{"formula": "2H-MoS2 (P63/mmc) with Ta on 2% of the Mo sites (3.7×10²⁰ cm⁻³)", "case": "bulk layered crystal, periodic array of neutral dopants, at the undoped r2SCAN+rVV10 lattice, no spin-orbit coupling", "xc": "LAK on r2SCAN+rVV10 geometries", "remark": "not checked against measurements", "Fermi level below the valence band edge [eV]": 0.223, "Fermi level below the conduction band edge [eV]": 1.277}
{"formula": "α-cristobalite SiO2(101) surface with 4.9 single silanol groups per nm²", "case": "band of the umbrella of CH3 bonded to In (2 modes per cell) at the reacting site after the step O-H* + InMe3 → O-InMe2* + CH4, simulation cell of 1.6 nm²", "xc": "r2SCAN+rVV10", "remark": "such values missed their lab check in r2SCAN+rVV10; the product may have lower forms", "harmonic wavenumber (intensity-weighted mean) [cm-1]": 1190, "harmonic wavenumber with D in place of H [cm-1]": 917}
{"formula": "Si-I", "case": "substitutional Al adjacent to substitutional Ga (AlSi–GaSi), charge -1, spin 1/2, about C3v symmetry, nucleus: Al with 3 Si at 2.41 Å and 1 Ga at 2.60 Å, part of the defect, 2.6 Å from the atom with the most spin", "xc": "HSE06", "remark": "the isotropic part lacks core polarization", "principal ²⁷Al hyperfine value (smallest in size) [MHz]": 22.2, "principal ²⁷Al hyperfine value (middle in size) [MHz]": 22.2, "principal ²⁷Al hyperfine value (largest in size) [MHz]": 115}
{"formula": "bare TiN(100)", "case": "reaction Ru(tmm)(CO)3 → Ru(tmm)(CO)2* + CO* (Ru(tmm)(CO)3 = tricarbonyl(trimethylenemethane)ruthenium) at a full inhibitor layer of ethanol (bound by EtOH → C2H5O* + ½ H2; 6.7 per nm²), 1.78 nm² cell", "xc": "r2SCAN+rVV10", "Bader charge of the reacting Ti atom at the transition state [e]": 1.87, "Bader charge of the reacting Ru atom at the transition state [e]": 0.84, "Bader charge of the reacting C atom at the transition state [e]": 1.22}
{"formula": "monoclinic ZrO2", "sg": "P21/c", "case": "Te on O's site, on the O site with 3 Zr neighbours at a mean 2.09 Å, net spin 1 μB at charge +1 and 0 μB at charge 0", "xc": "DD-r2SCAN", "remark": "it has rearranged away from the named sites; one charge is never the lowest (negative U); such values missed their lab check", "vertical emission energy if radiative (electron capture at charge +1) [eV]": 1.85, "vertical photoionization energy (electron release from charge 0) [eV]": 3.98}
{"formula": "vacant O site near the boundary between non-crystalline HfO2 and non-crystalline SiO2 (model 2)", "case": "1.0 Å into the amorphous HfO2 from interface 1, total charge +1, reaction: H in the O vacancy → the vacancy + H on a nearby anion", "xc": "HISS + transition-state theory with a kT/h prefactor", "remark": "one path at one site in one model; not checked against measurements", "log10 of the zero-point-corrected forward rate per second (at 125 °C)": -20.3, "log10 of the zero-point-corrected forward rate per second (at 400 °C)": -6.5}
{"formula": "a-Ga2O3", "case": "O atom (bonded to 3 Ga at 1.83 to 1.93 Å), pristine structure from quench run 4", "xc": "r2SCAN", "remark": "such values missed their lab check; a learned potential made the glass", "quadrupole coupling C_Q of ¹⁷O [MHz]": 4.85, "field-gradient asymmetry η": 0.31}
{"formula": "the aqueous half-reaction [MoOF3(H2O)2] + H⁺ + e⁻ ⇌ [MoF3(OH)(H2O)2]", "xc": "ωB97M-V/SMD//B3LYP-D4 with 12 explicit outer waters", "remark": "the method's mean absolute error on like measurements is 0.19 V", "standard reduction potential vs SHE [V]": -0.20}
{"formula": "the gas-phase dissociative electron attachment e⁻ + RhCp(CO)(OH2) → RhCp(CO)⁻ + H2O", "xc": "ωB97M-V//ωB97X-D3(BJ)", "remark": "not checked against measurements", "thermochemical threshold energy at 0 K [eV]": -0.71}
{"formula": "gaseous AsFCl2", "case": "name: dichlorofluoroarsine", "xc": "ωB97M-V without VV10//ωB97X-D3(BJ)", "remark": "not checked against measurements", "mean static electronic polarizability [Å³]": 8.85}
{"formula": "cluster of 6 Ru atoms on a WS2 monolayer", "case": "putative global minimum, unreacted with the surface", "xc": "r2SCAN+rVV10", "remark": "this method missed its lab check; rests on an intact structure that is metastable against reacting with the surface; its magnetic state differs between methods", "energy to split into adsorbed clusters of 4 and 2 atoms [eV]": 3.40}
{"formula": "a parallel bilayer of BN in Ab Bc stacking", "case": "at -4% biaxial strain, sites lettered from the bottom, anions in capitals", "xc": "HSE06 on r2SCAN+rVV10 geometries", "remark": "not checked against measurements", "valence band maximum relative to the vacuum above (at K) [eV]": -6.343, "share of the valence band maximum on layer 1 from the bottom [%]": 100, "share of the valence band maximum on layer 2 from the bottom [%]": 0.00}
{"formula": "*SiH(CH3)2 → *Si(CH3)2 + *H over Ru(0001)", "xc": "harmonic transition-state theory on r2SCAN+rVV10//rev-vdW-DF2", "remark": "the same calculation in rev-vdW-DF2 missed its lab check on barriers", "log10 of the backward rate constant in s⁻¹ (300 °C, per site at unit coverages)": 12.4}
{"formula": "interstitial O in amorphous In-Ga-Zn oxide (In:Ga:Zn = 2:1:1)", "case": "at a site where it rests at charge 0 as a peroxide ion, with O bonded to In at 2.25 Å, In at 2.38 Å, In at 2.43 Å, and O bonded to In at 2.27 Å, Ga at 2.34 Å, In at 2.47 Å, Fermi level at the conduction band minimum, against ½O2", "xc": "DD-PBE0", "remark": "a learned potential made the glass; not checked against measurements, and a related check on crystals missed; one site in one model; includes a lasting rearrangement of the glass", "formation energy (charge -2) [eV]": -1.52}
{"formula": "bcc Fe", "sg": "Im-3m, no. 229", "case": "substitutional Sn (SnFe)", "xc": "PBEsol", "remark": "the same calculation in RPBE missed its lab check", "relaxation volume [Å³]": 8.7, "slope of the formation energy with tensile biaxial strain in the (110) plane [meV/%]": -151, "slope of the formation energy with tensile strain under uniaxial stress along [100] [meV/%]": -37}
{"formula": "(0001)-oriented α-Al2O3 with a hydroxylated surface, 15.3 bridge-bonded OH per nm²", "case": "reaction O-H* + Hf(OtBu)4 → O-Hf(OtBu)3* + tBuOH (first ligand exchange), surface supercell of 1.37 nm²", "xc": "RPBE//r2SCAN+rVV10", "remark": "r2SCAN+rVV10 missed its lab check on barriers; crowded by its periodic images", "activation barrier (from the adsorbed state) [eV]": 0.53, "transition-state energy (relative to the separated reactants) [eV]": 2.53, "reverse barrier (from the adsorbed products) [eV]": 0.56}
{"formula": "wurtzite AlN", "case": "Cl substitutional on N (ClN), most favourable atomic arrangement for each defect charge", "xc": "r2SCAN", "remark": "not checked against measurements", "transition level above valence band (+1/0) [eV]": 4.65, "pressure coefficient of the transition level's height above the valence band (+1/0) [meV/GPa]": -8, "pressure coefficient of the transition level's depth below the conduction band (+1/0) [meV/GPa]": 50}
{"formula": "aqueous cleavage of the Si-O bond of Si((CH2)3NH2)(OH)2-OSiH3 (a cluster model of a low-k film or a silane's monolayer) by F⁻", "case": "extra explicit waters: 3, etchant: 1 M, mechanism: associative", "xc": "r2SCAN-D4/SMD//B3LYP-D4", "remark": "this method missed its lab check; the change with temperature is unreliable", "log10 of the Eyring rate per bond in s⁻¹ (80 °C, 1 mol/L of etchant)": 1.1}
{"formula": "wurtzite AlN with Zn on 4.17% of the cation sites and Sn on 4.17% of the cation sites", "case": "stress-free, one quasi-random Al44Zn2Sn2N48 cell, single domain", "xc": "LDA", "remark": "not checked against measurements", "elastic constant C11 [GPa]": 380, "elastic constant C12 [GPa]": 141, "elastic constant C13 [GPa]": 111, "elastic constant C33 [GPa]": 363, "elastic constant C44 [GPa]": 108}
{"formula": "wurtzite GaN alloyed with Li and Zr at 2.08% and 4.17% of the cation sites, respectively", "case": "cell and ions relaxed to zero stress, single Ga45Zr2LiN48 SQS cell", "xc": "PBEsol", "remark": "not checked against measurements", "static permittivity perpendicular to c (at fixed strain)": 10.53, "static permittivity along c (at fixed strain)": 11.96}
{"formula": "an isolated pair of neutral B and Ir atoms", "case": "lowest electronic state found, spin-unrestricted", "xc": "scalar-relativistic CCSD(T)", "remark": "unlike r2SCAN's", "net number of unpaired spins (1.5 Å apart)": 0.00}
{"formula": "gas-phase ion-pair formation e⁻ + RhCp(CO)(OH2) → Rh(CO)(OH2)⁺ + Cp⁻ + e⁻", "xc": "ωB97M-V//ωB97X-D3(BJ)", "remark": "not checked against measurements; a ground state's spin is unsure", "thermochemical threshold energy at 0 K [eV]": 7.93}
{"formula": "β-ZrF4(-111)", "case": "reaction Zr* + 4 F* + 4 Hhfac(g) → Zr vacancy + Zr(hfac)4(g) + 4 HF(g) at a top Zr atom (originally bonded to 6 F), 1.80 nm² cell", "xc": "HSE06-D3(BJ)//r2SCAN+rVV10", "remark": "r2SCAN+rVV10 missed its lab check on which materials etch", "overall reaction energy per atom removed [eV]": 2.01}
{"formula": "gas-phase ligand exchange NbH3Cp2 + SiH3N(CH3)2 → NbH2(N(CH3)2)Cp2 + SiH4", "xc": "transition-state theory with Eckart tunneling on ωB97M-V//ωB97X-D3(BJ)", "remark": "not checked against measurements", "log10 of the rate constant in cm³ molecule⁻¹ s⁻¹ (100 °C, high-pressure limit)": -38.6, "log10 of the rate constant in cm³ molecule⁻¹ s⁻¹ (200 °C, high-pressure limit)": -33.9, "log10 of the rate constant in cm³ molecule⁻¹ s⁻¹ (300 °C, high-pressure limit)": -30.9, "log10 of the rate constant in cm³ molecule⁻¹ s⁻¹ (400 °C, high-pressure limit)": -28.7}